DFT results

cubic Mo3 Si1 (space group Pm-3n), diffusion of interstitial oxygen, exposed to H<sub>2</sub>O and H<sub>2</sub> at 1 bar each, extrapolated from infinite dilution, ignoring compound formation | r²SCAN+rVV10 + harmonic transition-state theory on rescaled r²SCAN geometries and vibrations (remark: not checked against measurements) | base-10 logarithm of the permeability in atoms per meter per second at 100 °C: -29.4 | base-10 logarithm of the permeability in atoms per meter per second at 400 °C: -7.2 | base-10 logarithm of the permeability in atoms per meter per second at 800 °C: 3.3
Hf (space group P63/mmc), O migration by the interstitial mechanism, in the fastest direction, nearly isotropic, under 1 bar each of H2O and H2, as if the solution stayed dilute and no compound formed | PBEsol + harmonic transition-state theory on rescaled r²SCAN geometries and vibrations (remark: the same calculation in r2SCAN missed its lab check on diffusivities; beyond the dilute limit, so only a formal value) | base-10 logarithm of the permeability in atoms per meter per second at 100 °C: 34.6 | base-10 logarithm of the permeability in atoms per meter per second at 400 °C: 28.3 | base-10 logarithm of the permeability in atoms per meter per second at 800 °C: 25.5
cubic Mo (space group Im-3m), diffusion of interstitial phosphorus, exposed to P2 at 1 bar, extrapolated from infinite dilution, ignoring compound formation | PBEsol + harmonic transition-state theory on rescaled r²SCAN geometries and vibrations (remark: not checked against measurements; the barrier differs much at the rougher settings that chose the path) | base-10 logarithm of the permeability in atoms per meter per second at 100 °C: -23.0 | base-10 logarithm of the permeability in atoms per meter per second at 400 °C: -5.2 | base-10 logarithm of the permeability in atoms per meter per second at 800 °C: 3.0
cubic N1 Zr1 (space group Fm-3m), diffusion of interstitial fluorine, exposed to HF and H<sub>2</sub> at 1 bar each, extrapolated from infinite dilution, ignoring compound formation | r²SCAN + harmonic transition-state theory (remark: not checked against measurements) | base-10 logarithm of the permeability in atoms per meter per second at 100 °C: -40.8 | base-10 logarithm of the permeability in atoms per meter per second at 400 °C: -14.8 | base-10 logarithm of the permeability in atoms per meter per second at 800 °C: -2.6
tetragonal Al2 Cu1 (space group I4/mcm), diffusion of interstitial phosphorus, along [001], where transport is fastest, 1 bar P2 atmosphere, treated as an ideal dilute solution without compound formation | r²SCAN + harmonic transition-state theory (remark: not checked against measurements) | base-10 logarithm of the permeability in atoms per meter per second at 100 °C: 9.0 | base-10 logarithm of the permeability in atoms per meter per second at 400 °C: 12.9 | base-10 logarithm of the permeability in atoms per meter per second at 800 °C: 14.8
cubic Cu (space group Fm-3m), diffusion of interstitial nitrogen, exposed to N<sub>2</sub> at 1 bar, extrapolated from infinite dilution, ignoring compound formation | PBEsol + harmonic transition-state theory on rescaled r²SCAN geometries and vibrations (remark: the same calculation in r2SCAN missed its lab check on diffusivities) | base-10 logarithm of the permeability in atoms per meter per second at 100 °C: -21.8 | base-10 logarithm of the permeability in atoms per meter per second at 400 °C: -3.7 | base-10 logarithm of the permeability in atoms per meter per second at 800 °C: 4.8
cubic W (space group Im-3m), diffusion of interstitial iodine, exposed to I2 at 1 bar, extrapolated from infinite dilution, ignoring compound formation | PBEsol + harmonic transition-state theory on rescaled r²SCAN geometries and vibrations (remark: not checked against measurements; the small cell strains the interstitial, raising its energy; the small cell strains the saddle, raising its energy) | base-10 logarithm of the permeability in atoms per meter per second at 100 °C: -174.9 | base-10 logarithm of the permeability in atoms per meter per second at 400 °C: -89.4 | base-10 logarithm of the permeability in atoms per meter per second at 800 °C: -49.7
cubic Al1 Rh1 (space group Pm-3m), diffusion of interstitial chlorine, exposed to HCl and H<sub>2</sub> at 1 bar each, extrapolated from infinite dilution, ignoring compound formation | r²SCAN + harmonic transition-state theory (remark: not checked against measurements; the small cell strains the interstitial, raising its energy; the small cell strains the saddle, raising its energy) | base-10 logarithm of the permeability in atoms per meter per second at 100 °C: -98.9 | base-10 logarithm of the permeability in atoms per meter per second at 400 °C: -47.1 | base-10 logarithm of the permeability in atoms per meter per second at 800 °C: -23.0
NiSi (space group Pnma), S migration by the interstitial mechanism, at rest S takes a site of Ni and pushes that atom out, in the fastest direction, along [010], under 1 bar of S2, as if the solution stayed dilute and no compound formed | RPBE + harmonic transition-state theory on rescaled r²SCAN geometries and vibrations (remark: not checked against measurements; the small cell strains the saddle, raising its energy; the barrier within one plane is at rougher settings; one saddle of the network is mostly a move of host atoms, with an assumed prefactor; an unconverged hop may be higher; a lower path may have been missed) | base-10 logarithm of the permeability in atoms per meter per second at 100 °C: -39.0 | base-10 logarithm of the permeability in atoms per meter per second at 400 °C: -14.2 | base-10 logarithm of the permeability in atoms per meter per second at 800 °C: -2.6
tetragonal Al3 Nb1 (space group I4/mmm), diffusion of interstitial fluorine, along the fastest axis, parallel to the (001) plane, HF and H<sub>2</sub> partial pressures of 1 bar each, dilute-solution approximation, compound formation neglected | r²SCAN+rVV10 + harmonic transition-state theory on rescaled r²SCAN geometries and vibrations (remark: not checked against measurements; a lower path may have been missed; the barrier differs much at the rougher settings that chose the path) | base-10 logarithm of the permeability in atoms per meter per second at 100 °C: -15.0 | base-10 logarithm of the permeability in atoms per meter per second at 400 °C: -0.3 | base-10 logarithm of the permeability in atoms per meter per second at 800 °C: 6.6
hexagonal Ru (space group P6<sub>3</sub>/mmc), diffusion of interstitial chlorine, direction of maximum diffusivity, only weakly anisotropic, in 1 bar Cl<sub>2</sub>, extrapolated from the dilute limit ignoring compound formation | PBEsol + harmonic transition-state theory on rescaled r²SCAN geometries and vibrations (remark: not checked against measurements; the small cell strains the interstitial, raising its energy; the small cell strains the saddle, raising its energy) | base-10 logarithm of the permeability in atoms per meter per second at 100 °C: -85.2 | base-10 logarithm of the permeability in atoms per meter per second at 400 °C: -39.5 | base-10 logarithm of the permeability in atoms per meter per second at 800 °C: -18.2
cubic Pd (space group Fm-3m), diffusion of interstitial carbon, exposed to CH<sub>4</sub> and H<sub>2</sub> at 1 bar each, extrapolated from infinite dilution, ignoring compound formation | r²SCAN + harmonic transition-state theory (remark: this method missed its lab check on diffusivities; run without spin, though r2SCAN would give the crystal moments; beyond the dilute limit, so only a formal value) | base-10 logarithm of the permeability in atoms per meter per second at 800 °C: 16.1
TiAl3 (space group I4/mmm), Cl migration by the interstitial mechanism, in the fastest direction, within the (001) plane, under 1 bar of Cl2, as if the solution stayed dilute and no compound formed | PBEsol + harmonic transition-state theory on rescaled r²SCAN geometries and vibrations (remark: not checked against measurements) | base-10 logarithm of the permeability in atoms per meter per second at 100 °C: -31.7 | base-10 logarithm of the permeability in atoms per meter per second at 400 °C: -9.8 | base-10 logarithm of the permeability in atoms per meter per second at 800 °C: 0.5
cubic Al3 Sc1 (space group Pm-3m), diffusion of interstitial hydrogen, over-barrier hopping only, P_H<sub>2</sub> = 1 bar, extrapolated from the dilute limit, compound precipitation ignored | RPBE + harmonic transition-state theory on rescaled r²SCAN geometries and vibrations (remark: not checked against measurements) | base-10 logarithm of the permeability in atoms per meter per second at 100 °C: 6.2 | base-10 logarithm of the permeability in atoms per meter per second at 400 °C: 12.0 | base-10 logarithm of the permeability in atoms per meter per second at 800 °C: 14.7
ZrB2 (space group P6/mmm), H migration by the interstitial mechanism, no tunneling, in the fastest direction, within the (001) plane, under 1 bar of H2, as if the solution stayed dilute and no compound formed | PBEsol + harmonic transition-state theory on rescaled r²SCAN geometries and vibrations (remark: not checked against measurements) | base-10 logarithm of the permeability in atoms per meter per second at 100 °C: -5.0 | base-10 logarithm of the permeability in atoms per meter per second at 400 °C: 5.7 | base-10 logarithm of the permeability in atoms per meter per second at 800 °C: 10.6
cubic Al1 Ni1 (space group Pm-3m), diffusion of interstitial sulfur, exposed to H<sub>2</sub>S and H<sub>2</sub> at 1 bar each, extrapolated from infinite dilution, ignoring compound formation | PBEsol + harmonic transition-state theory on rescaled r²SCAN geometries and vibrations (remark: not checked against measurements; the small cell strains the saddle, raising its energy) | base-10 logarithm of the permeability in atoms per meter per second at 100 °C: -38.6 | base-10 logarithm of the permeability in atoms per meter per second at 400 °C: -12.5 | base-10 logarithm of the permeability in atoms per meter per second at 800 °C: -0.3
cubic Ni3 Si1 (space group Pm-3m), diffusion of interstitial boron, exposed to B<sub>2</sub>H<sub>6</sub> and H<sub>2</sub> at 1 bar each, extrapolated from infinite dilution, ignoring compound formation | r²SCAN+rVV10 + harmonic transition-state theory on rescaled r²SCAN geometries and vibrations (remark: not checked against measurements; beyond the dilute limit, so only a formal value) | base-10 logarithm of the permeability in atoms per meter per second at 400 °C: 10.5 | base-10 logarithm of the permeability in atoms per meter per second at 800 °C: 17.1
tetragonal Al1 Ti1 (space group P4/mmm), diffusion of interstitial nitrogen, along the fastest axis, parallel to the (001) plane, NH<sub>3</sub> and H<sub>2</sub> partial pressures of 1 bar each, dilute-solution approximation, compound formation neglected | r²SCAN+rVV10 + harmonic transition-state theory on rescaled r²SCAN geometries and vibrations (remark: not checked against measurements; run without spin, though r2SCAN would give the crystal moments; reaching this path from the most stable site may cost more; beyond the dilute limit, so only a formal value) | base-10 logarithm of the permeability in atoms per meter per second at 100 °C: 17.8 | base-10 logarithm of the permeability in atoms per meter per second at 400 °C: 20.4 | base-10 logarithm of the permeability in atoms per meter per second at 800 °C: 21.8
cubic Al (space group Fm-3m), diffusion of interstitial nitrogen, exposed to N<sub>2</sub> at 1 bar, extrapolated from infinite dilution, ignoring compound formation | RPBE + harmonic transition-state theory on rescaled r²SCAN geometries and vibrations (remark: the same calculation in r2SCAN missed its lab check on diffusivities) | base-10 logarithm of the permeability in atoms per meter per second at 800 °C: 15.9
RhSi (space group Pnma), B migration by the interstitial mechanism, in the fastest direction, along [100], under 1 bar each of B2H6 and H2, as if the solution stayed dilute and no compound formed | r²SCAN + harmonic transition-state theory (remark: not checked against measurements; beyond the dilute limit, so only a formal value) | base-10 logarithm of the permeability in atoms per meter per second at 800 °C: 17.3
hexagonal Al1 N1 Ti2 (space group P6<sub>3</sub>/mmc), diffusion of interstitial hydrogen, tunneling neglected, fastest direction, which lies in the (001) plane, at 1 bar H<sub>2</sub>, assuming a dilute solution and no compound formation | r²SCAN + harmonic transition-state theory (remark: not checked against measurements) | base-10 logarithm of the permeability in atoms per meter per second at 100 °C: 12.5 | base-10 logarithm of the permeability in atoms per meter per second at 400 °C: 15.4 | base-10 logarithm of the permeability in atoms per meter per second at 800 °C: 16.7
Mo3Al (space group Pm-3n), O migration by the interstitial mechanism, under 1 bar each of H2O and H2, as if the solution stayed dilute and no compound formed | RPBE + harmonic transition-state theory on rescaled r²SCAN geometries and vibrations (remark: not checked against measurements) | base-10 logarithm of the permeability in atoms per meter per second at 100 °C: -19.6 | base-10 logarithm of the permeability in atoms per meter per second at 400 °C: -1.6 | base-10 logarithm of the permeability in atoms per meter per second at 800 °C: 6.9
hexagonal Ti (space group P6<sub>3</sub>/mmc), diffusion of interstitial carbon, along the fastest axis, parallel to the (001) plane, CH<sub>4</sub> and H<sub>2</sub> partial pressures of 1 bar each, dilute-solution approximation, compound formation neglected | PBEsol + harmonic transition-state theory on rescaled r²SCAN geometries and vibrations (remark: the same calculation in r2SCAN missed its lab check on diffusivities; beyond the dilute limit, so only a formal value) | base-10 logarithm of the permeability in atoms per meter per second at 100 °C: 14.6 | base-10 logarithm of the permeability in atoms per meter per second at 400 °C: 20.5 | base-10 logarithm of the permeability in atoms per meter per second at 800 °C: 23.6
orthorhombic Si1 Ti1 (space group Pnma), diffusion of interstitial fluorine, along [010], where transport is fastest, 1 bar F<sub>2</sub> atmosphere, treated as an ideal dilute solution without compound formation | PBEsol + harmonic transition-state theory on rescaled r²SCAN geometries and vibrations (remark: not checked against measurements) | base-10 logarithm of the permeability in atoms per meter per second at 800 °C: 15.7